Computed values

Formula & Space group & Functional & Remark & Energy of mixing from La2CuO4 and Ce2CuO4 in the I4/mmm structure [meV/atom] \\
\hline
Ce1 Cu1 La1 O4 & Cmcm & MACE-MPA-0 (machine-learned potential) & doubtful: the cell and its end members may not have kept one structure & -43.85 \\